At the HSE06+D3(BJ) level, In₅GaSe₃S₃ (space group No. 156) (under biaxial strain of +2.25% in the (0001) plane, other dimensions fixed) shows a calculated direct band gap of 1.005 eV, a strain energy of 8.859 meV per atom and an avg. in-plane stress (+ = tension) of 2.322 GPa. At the DFT (PBEsol) level, InGa₂Zn (space group No. 123) (in the InGa₂Sn lattice) shows a DOS within ~0.2 eV of E_F of 0.471 states/eV per atom.